First-principles data

Task: estimate the r2SCAN+rVV10 result for Fm-3m SrS(100) on P-4m2 CdZnTe2(100) [zincblende (110)].
Answer: work of interfacial separation 0.463 J m⁻², minimum atom–atom distance between film and substrate 2.59 Å and interface dipole potential step ΔV -1.24 eV

Q: What does r2SCAN+rVV10 with HSE06 band edges give for MgAl2S4 on MoTeS?
A: The conduction-band edge of MgAl2S4 above that of MoTeS is 1.79 eV.